Computed values

harmonic transition-state theory on rev-vdW-DF2 predicts that the surface reaction Al(N(CH3)2)3(a) → Al(N(CH3)2)2(a) + N(CH3)2(a) on Al/Ni-terminated NiAl(110) with a preadsorbed PF3 density of 3.7 nm⁻² (cell cross-section 1.64 nm^2) (remark: this method missed its lab check on clean surfaces' barriers; may be too fast, as any rise to the separated fragments isn't counted) has a log10 of the reactive sticking coefficient at 300 °C, neglecting site blocking by the layer of -5.1.